Calculated properties

Within DFT (PBE), P substituting for Si (site 5 of 6) in Ge5Si3 (Cm) (8.33% P) is found to have an a-axis length of 27.03 Å, a b of 3.997 Å, a c-axis lattice parameter of 6.915 Å, an average nearest-neighbor distance at the 4-coordinate dopant site of 2.454 Å and a ΔV/V (per-atom volumes) of 0.351 %.
monoclinic WMo5 (C2/m) was studied in r2SCAN meta-GGA, where its a-axis length equals 9.467 Å, its b equals 4.469 Å, its c-axis lattice parameter equals 5.467 Å, its density equals 11.67 g/cc, its mean nearest-neighbour distance equals 2.732 Å and its cell angle beta (conventional cell) equals 125.2 degrees.
Within DFT (PBEsol), In substituting for Sn (site 2 of 2) in Sn3GeO8 (Immm) (1 in 6) is found to have an a-axis length of 6.288 Å, a b of 6.647 Å, a c-axis lattice parameter of 6.707 Å, an average nearest-neighbor distance at the 6-coordinate dopant site of 2.127 Å and a ΔV/V (per-atom volumes) of 1.460 %.
Within DFT (PBE), a cadmium-on-antimony substitution in cubic Ti3Sb (Pm-3n) (doped with 25% cadmium) is found to have an a-axis length of 5.224 Å, an average nearest-neighbor distance at the 12-coordinate dopant site of 2.975 Å and a ΔV/V (per-atom volumes) of 0.254 %.
trigonal HgZn2S3 (P3m1) was studied in r2SCAN meta-GGA, where its a-axis length equals 3.908 Å and its c-axis lattice parameter equals 19.59 Å.
Within DFT (PBEsol), trigonal VMo3N4 (P-3m1) is found to have an a-axis length of 2.815 Å and a c-axis lattice parameter of 11.07 Å.
Sb substituting for S in CsLaS2 (R-3m) (1 in 14) was studied in DFT (PBE), where its a-axis length equals 4.387 Å, its c-axis lattice parameter equals 24.39 Å, its average nearest-neighbor distance at the 3-coordinate dopant site equals 3.250 Å and its ΔV/V (per-atom volumes) equals 2.458 %.
In the lab, TiO2 (P42/mnm) shows a = 4.594, c = 2.958 Å (rutile, 298 K) and a density of 4.26 g/cm³ (rutile, white pigment). Within DFT (PBE), rutile TiO2 (P42/mnm) is found to have an a-axis length of 4.648 Å, a c-axis lattice parameter of 2.970 Å, a density of 4.135 g/cc, a mean nearest-neighbour distance of 1.962 Å and a minimum distance between any two atoms of 1.962 Å.